First-principles data

| Compound | Symmetry | Case | Theory | Remark | Theoretical VBM–CBM gap [eV] | expt. |
|---|---|---|---|---|---|---|
| AgCuAl2S4 | I-42m | on the lattice of AgCuAl2Se4 | HSE | - | 2.05 | - |
| rock-salt CdS | - | - | BLYP | doubtful: the gap is so narrow that the bands may be crossed or inverted | 0.07 | CdS (wurtzite, P63mc): band gap 2.41 eV (300 K) |
| NaAgAu2Se2 | C2/m | - | HISS | - | 2.17 | - |
| CaPb2SnTe4 | P4/mmm | - | DD-RSH-CAM | - | 0.81 | - |
| Cs2NaInH6 | Fm-3m | at 1.5 GPa | evGW@r²SCAN | - | 3.83 | - |
| Ca2PdRh | Fm-3m | on the lattice of Ca2PdAu | PBEsol+DMFT | - | 0.00 | - |
| MgHgZnSe3 | P3m1 | -2% biaxial strain in the (11-20) plane | r²SCAN | - | 0.71 | - |
| Ta2NbRh | P4/mmm | - | GGA-PBEsol | - | 0.00 | - |
| Ir4NiPd3Si4 | I-42m | - | HSE | - | 0.00 | - |
| LiInTe2 | P-3m1 | - | MS1 | - | 0.39 | LiInTe2 (tetragonal, I-42d): band gap 1.5 eV (direct) |
| Ba6ZrSe8 | Fm-3m | - | HSE | - | 2.78 | - |
| Mg2ZnO3 | I4/mmm | +2.4% uniaxial strain along [110], other dimensions held | PBE0 | - | 4.88 | - |
| Al3SiCN3 | Pm | - | GGA-PBEsol | - | 3.50 | - |
| ordered Si0.5Ge0.5 | P-6m2 | -0.5% biaxial strain in the (0001) plane | HSE | - | 0.91 | Si0.5Ge0.5 (alloy, amorphous): optical gap 1.43 eV (film, hydrogenated a-Si,Ge:H, about 50 at.% Ge, magnetron sputtered, Tauc plot) |
| ScInS3 | P21/m | - | optB86b-vdW | - | 1.69 | - |
| CsK4CuO2Se | P4/mmm | +1.5% uniaxial strain along [001] | LDA+U | - | 1.40 | - |